Simulation summary

| formula | system | method | remark | result |
|---|---|---|---|---|
| gas-phase ligand exchange Rh(acac)(cod) + Si2H6 → RhH(cod) + CH3C(O)CHC(CH3)OSiH2SiH3 | acac: acetylacetonate, cod: 1,5-cyclooctadiene | ωB97X-D3(BJ) | - | activation entropy ΔS‡ at 298 K and 1 bar for the singlet pathway from isolated reactants -166.2 J/(mol K); vibrational zero-point component of Δ‡H on the singlet PES referenced to the separated reactants 5.2 kJ/mol |
| the gas-phase reaction MoH2Cp2 + Si(NH2)4 → MoH2(NHSi(NH2)3)Cp + CpH | second reactant: a molecular model of an amino group; surface modeled: silicon nitride | ωB97X-D3(BJ) | another of the model's groups binds in the highest saddle, which may lie too low | activation entropy ΔS‡ at 298 K and 1 bar for the singlet pathway from isolated reactants -177.6 J/(mol K); vibrational zero-point component of Δ‡H on the singlet PES referenced to the separated reactants -6.4 kJ/mol |
| the gas-phase reaction Si(CH3)2(N(CH3)2)2 + Si(OCH3)(OSiH3)3 → Si(CH3)2(N(CH3)2)(OSi(OSiH3)3) + N(CH3)3 | second reactant: a molecular model of a methoxy group; surface modeled: silica | ωB97X-D3(BJ) | - | activation entropy ΔS‡ at 298 K and 1 bar for the singlet pathway from isolated reactants -246.6 J/(mol K); vibrational zero-point component of Δ‡H on the singlet PES referenced to the separated reactants 5.8 kJ/mol |
| the gas-phase abstraction AlCl3 + H → AlCl2 + HCl | - | ωB97X-D3(BJ) | - | Δ‡S at 298 K and 1 bar (doublet PES, referenced to separated reactants) -80.2 J/(mol K); ZPE contribution to ΔH‡ relative to the separated reactants on the doublet surface 10.1 kJ/mol |
| the gas-phase oxidative addition Mo(CH2CHCH2)Cp(CO) + CH3OH → MoH(CH2CHCH2)(CH3O)Cp(CO) | - | ωB97X-D3(BJ) | - | activation entropy ΔS‡ at 298 K and 1 bar for the singlet pathway from isolated reactants -184.6 J/(mol K); vibrational zero-point component of Δ‡H on the singlet PES referenced to the separated reactants -3.6 kJ/mol |
| gas-phase reaction MoO2Br2 + cyclo[OSiH2OSiH2] → MoO2(OSiH2OSiH2Br)Br | second reactant: a molecular model of a siloxane ring of two Si; surface modeled: silica | ωB97X-D3(BJ) | - | activation entropy ΔS‡ at 298 K and 1 bar for the singlet pathway from isolated reactants -172.0 J/(mol K); vibrational zero-point component of Δ‡H on the singlet PES referenced to the separated reactants 3.2 kJ/mol |
| the gas-phase reaction HfI4 + Si(OH)3(Si(OH)3) → Hf(Si(OH)3)I3 + SiI(OH)3 | second reactant: a molecular model of an oxygen vacancy, which is an Si-Si bond; surface modeled: silica | ωB97X-D3(BJ) | another of the model's groups binds in the highest saddle, which may lie too low | activation entropy ΔS‡ at 298 K and 1 bar for the singlet pathway from isolated reactants -203.9 J/(mol K); vibrational zero-point component of Δ‡H on the singlet PES referenced to the separated reactants 3.1 kJ/mol |
| the gas-phase abstraction Ru(EtCp)(dmpd) + OH → Ru(CH3C(CH2)CHC(CH2)CH2)(EtCp) + H2O | dmpd: 2,4-dimethylpentadienyl | ωB97X-D3(BJ) | - | Δ‡S at 298 K and 1 bar (doublet PES, referenced to separated reactants) -151.1 J/(mol K); ZPE contribution to ΔH‡ relative to the separated reactants on the doublet surface -4.5 kJ/mol |
| bimolecular gas-phase exchange MoOCl₃ + SiH(CH₃)₃ → MoH(O)Cl₂ + SiCl(CH₃)₃ | - | ωB97X-D3(BJ) | - | Δ‡S at 298 K and 1 bar (doublet PES, referenced to separated reactants) -189.0 J/(mol K); ZPE contribution to ΔH‡ relative to the separated reactants on the doublet surface 5.4 kJ/mol |
| the gas-phase protolysis SiCl4 + HN(CH3)2 → SiCl3N(CH3)2 + HCl | - | ωB97X-D3(BJ) | - | activation entropy ΔS‡ at 298 K and 1 bar for the singlet pathway from isolated reactants -166.6 J/(mol K); vibrational zero-point component of Δ‡H on the singlet PES referenced to the separated reactants 3.2 kJ/mol |
| gas-phase reaction MoOCl4 + Si(OH)(CH3)(OSiH3)2 → Mo(OSi(CH3)(OSiH3)2)(OH)Cl4 | second reactant: a molecular model of a silanol beside a methyl; surface modeled: a low-k organosilicate | ωB97X-D3(BJ) (ωB97X-V for some structures) | - | activation entropy ΔS‡ at 298 K and 1 bar for the singlet pathway from isolated reactants -206.8 J/(mol K); vibrational zero-point component of Δ‡H on the singlet PES referenced to the separated reactants -5.1 kJ/mol |
| the gas-phase silylation TiI4 + SiH4 → Ti(SiH3)I3 + HI | - | ωB97X-D3(BJ) | - | activation entropy ΔS‡ at 298 K and 1 bar for the singlet pathway from isolated reactants -113.8 J/(mol K); vibrational zero-point component of Δ‡H on the singlet PES referenced to the separated reactants -3.8 kJ/mol |